Simulation summary

With r2SCAN meta-GGA, we obtain for CaYAgZn (space group F-43m) a formation energy of -0.3 eV per atom.